Within vdW-DF-cx, tetragonal Nb2S5 (#139) is found to have a DOS within ~0.2 eV of EF of 0.449 states/eV per atom.
Within LDA, trigonal Ge2Au2Te5 (#164) (remark: doubtful) is found to have a DOS within ~0.2 eV of EF of 0.398 states/eV per atom.
Within WC, tetragonal PbCdMnFe (#99) (at 6 GPa) is found to have a DOS within ~0.2 eV of EF of 0.868 states/eV per atom, an average band velocity magnitude at EF of 2.774 10⁵ m/s, a spin polarisation in the vicinity of the Fermi level of -53.85 % and a highest spin moment of any atom of 3.369 μ_B.
Within GGA-PBEsol, monoclinic NbRuSr2O6 (#12) ((001) in-plane biaxial strain of +1.6%, no out-of-plane cell relaxation) is found to have a DOS within ~0.2 eV of EF of 0.338 states/eV per atom, a spin polarisation in the vicinity of the Fermi level of -75.12 %, a highest spin moment of any atom of 0.754 μ_B, an E(ε) − E(0) of 7.266 meV per atom and a mean in-plane stress σ∥ (positive = tensile) of 6.107 GPa.